Calculated properties

Ti$_2$TaNbC$_4$ (Pmmm, #47), neutral v$_\text{Nb}$ defect, 32-atom cell, from the pure elements / r²SCAN+SOC (remark: doubtful: it includes the strain energy of another functional's geometry) / defect formation enthalpy ΔH$_f$ 6.46 eV
Ru5Al6 (C2/m), neutral Al vacancy (6-fold site), 33-atom cell / DFT-HSE06 / density of states within about 0.4 eV of the Fermi energy 0.456 states/eV per atom
TaAs (I4$_1$md, #109), Bi$_\text{As}$ defect, 1 in 18 / DFT-r2SCAN / unit-cell parameter a 3.458 Å / c-axis lattice parameter 11.81 Å / ⟨d⟩ from the doped site to its 6 NNs 2.753 Å / relative variation of the volume per atom 1.724 %
La$_6$GeTe$_5$(010) slab (C2/m, #12), 13.5 Å film / DFT-PBEsol / density of states within about 0.2 eV of the Fermi energy 0.606 states/eV per atom
KRhSe2 (R-3m), (11-20) surface, 9.6 Å film / revTPSS (remark: doubtful: it includes the strain energy of another functional's geometry) / surface formation energy 0.67 J/m2
Cd$_3$ZnS$_3$Se (Amm2, #38), Au$_\text{Cd}$ defect (next to 2 S and 2 Se), 1 in 12 / DFT (LDA) (remark: doubtful: it includes the strain energy of another functional's geometry) / ΔE$_{sub}$ 2.12 eV
PdSn4 (P4/nbm), (101) surface, 8.5 Å film / v2-sregTM / density of states within about 0.2 eV of the Fermi energy 0.356 states/eV per atom
Mo$_2$S$_2$SeTe (Pm, #6), two-dimensional (2D) nanosheet, 1 layer / HSE06+D3(BJ) (remark: doubtful) / ionization potential (IP) 5.45 eV
VCuAl (P4/nmm), (001) surface, 8.4 Å film / DFT-PBEsol / surface formation energy 1.90 J/m2
Cu2Sn3, (0001) film, about 13 Å thick / DFT-PBEsol / calculated energy band gap 0.00 eV
Ta5Ru7 (P-3m1) / MS0 / calculated energy band gap 0.00 eV
CoPd, (0001) surface slab, about 8 Å thick ({111} on the underlying cubic axes), with Pt for the outermost Pd / PBEsol+SOC / density of states within about 0.2 eV of the Fermi energy 1.048 states/eV per atom / largest single-site spin moment (m$_{max}$) 1.825 Bohr magnetons / maximum on-site orbital magnetic moment (absolute value) 0.104 Bohr magnetons
TaPt$_2$Se$_5$Te (Cm, #8) / r²SCAN+D3(BJ) / density of states within about 0.4 eV of the Fermi energy 0.260 states/eV per atom
Ti$_4$TaRu$_3$Al$_2$ (P4mm, #99), neutral v$_\text{Al}$ defect (next to 4 Al, 2 Ru and 8 Ti), 40-atom cell / DFT-r2SCAN / mean outward displacement of first-shell atoms from the defect site -0.065 Å / largest displacement of a host atom 0.220 Å
AgInSn2 (P4/mmm), (110) surface, 4.7 Å film / DFT-HSE06 (remark: doubtful: it includes the strain energy of another functional's geometry) / surface formation energy 0.46 J/m2
La2CuGa4Al3 (C222) / HISS / density of states within about 0.4 eV of the Fermi energy 0.217 states/eV per atom
In2Al3Sb5 (Imm2), (010) surface, 11.1 Å film / DFT-PBEsol / surface formation energy 0.47 J/m2
MgCu$_2$SnTe$_4$ (P-42m, #111) / r²SCAN+D3(BJ) / E$_f$ -0.34 eV per atom
V$_4$CrCo(110) slab (P4/mmm, #123), 4.1 Å film / DFT-r2SCAN / mean nearest-neighbor separation 2.304 Å / height difference between the highest and lowest nuclei in the film 2.021 Å / smallest interatomic separation 2.295 Å
Cd4AsSe2I (I-42m), (100) surface, 6.2 Å film / DFT-r2SCAN / ionization potential (IP) 5.64 eV
Nb$_4$CoIr$_3$ (Pm, #6) / DFT-r2SCAN / E$_f$ -0.44 eV per atom
Sb$_8$Se$_3$ (C2/m, #12), Br$_\text{Se}$ defect (3-fold site), 1 in 9 / HSE06+D3(BJ) / density of states within about 0.4 eV of the Fermi energy 0.203 states/eV per atom
AuCu3-type PuAl$_3$, neutral Al$_\text{i}$ defect, 32-atom cell / TASK / density of states within about 0.4 eV of the Fermi energy 0.946 states/eV per atom / net spin magnetization integrated over the cell 0.000 Bohr magnetons / largest single-site spin moment (m$_{max}$) 5.497 Bohr magnetons
Na$_3$PoF (Pm-3m, #221), neutral v$_\text{Na}$ defect, 40-atom cell, from the pure elements / DFT-HSE06 (remark: doubtful: it includes the strain energy of another functional's geometry) / defect formation enthalpy ΔH$_f$ 2.52 eV